First-principles data

Task: estimate the GGA-PBE result for a neutral vacant Ni site (next to 5 Co, 3 Ge, 3 Ni and 2 Si) in Co$_{2}$Ni$_{2}$SiGe (space group Pm) (supercell size: 24 atoms, reference: pure elements).
Answer: formation energy 1.18 eV

Q: What does GGA-PBEsol give for the (10-10) surface of PtTe2 (space group P-3m1) (14.0 Å film)?
A: The surface energy is 0.71 J/m².

Q: What does GGA-PBEsol give for a (100) thin film of ThSb$_{2}$ (~9 Å thick, outermost Sb replaced by Bi)?
A: The work function is 4.74 eV.

Q: What does GGA-PBE give for PtNiAl$_{3}$ (space group P3m1)?
A: The elastic constant C33 is 281.4 GPa and the elastic constant C44 is 81.49 GPa.

Task: estimate the GGA-PBEsol result for AuCuSn2 (space group P-3m1).
Answer: volume 20.3 Å³ per atom

Task: estimate the PET-MAD-S 1.6 (machine-learned potential) result for a Sb dopant on a Si site in B20 RhSi (space group P2$_{1}$3) (1 out of 16).
Answer: substitution energy 2.10 eV

Q: What does r²SCAN give for neutral antisite Sb on the Ga sublattice (site 3 of 4) in Ga$_{4}$AlSb$_{5}$ (space group Cm) (supercell of 30 atoms) (remark: doubtful)?
A: The net spin moment of the cell is 0.444 μB and the largest spin moment on one atom is 0.055 μB.

Q: What does GGA-PBEsol give for the (0 1 0) surface plane of Li$_{2}$AgCl$_{3}$ (space group Immm) (5.2 Å slab)?
A: The mean distance to the nearest neighbour is 2.494 Å, the distance between the film's outermost nuclei is 2.978 Å and the shortest distance between two atoms is 2.431 Å.

Task: estimate the MACE-MPA-0 (machine-learned potential) result for CsTlBr$_{3}$ (space group Pm$\bar{3}$m).
Answer: volume 41.0 Å³ per atom

Q: What does GGA-PBEsol give for In (space group I4/mmm)?
A: The density of states within about 0.2 eV of the Fermi level is 0.469 states/eV per atom and the mean Fermi velocity is 14.88 10⁵ m/s.

Q: What does GGA-PBE give for neutral antisite Bi on the Ru sublattice in BiRuO$_{3}$ (space group R3c) (supercell of 30 atoms)?
A: The mean outward shift of the defect site's first shell of neighbours is 0.193 Å and the largest shift of a host atom is 0.421 Å.

Task: estimate the GGA-PBEsol result for the (110) surface of RbNaF2 (space group P4/mmm) (5.3 Å film).
Answer: ionization potential 5.51 eV